Simulation summary

A pair made of a nitrogen vacancy defect and beryllium substituting for gallium (v_N–Be_Ga) in gallium nitride (GaN) (charge +2, Cs symmetry, local vibrational mode: the 5th highest of 5, in a phonon gap) was studied in r²SCAN (remark: its lab check passed, but had no case like this), where its harmonic ¹⁴N → ¹⁵N isotope shift for an N atom 1.71 Å from the defect Be atom equals -5.3 1/cm.
A pair made of silicon substituting for germanium and fluorine substituting for oxygen (Si_Ge–F_O) in α-quartz germania (charge +1, C1 symmetry, local vibrational mode: the 8th highest of 9, in a phonon gap) was studied in r²SCAN (remark: its lab check passed, but had no case like this), where its harmonic vibrational frequency shift on substituting ³⁰Si for the defect's ²⁸Si equals -1.7 1/cm.
A pair made of a hydrogen interstitial and silicon substituting for lanthanum (Hᵢ–Si_La) in A-lanthana (charge 0, Cs symmetry, local vibrational mode: the 5th highest of 7) was studied in r²SCAN (remark: its lab check passed, but had no case like this), where its change in harmonic wavenumber upon deuteration at the defect's H site equals -4.5 1/cm, its ν(H)/ν(D) (harmonic, H → D at the defect) equals 1.006 and its harmonic vibrational frequency shift on substituting ³⁰Si for the defect's ²⁸Si equals -1.2 1/cm.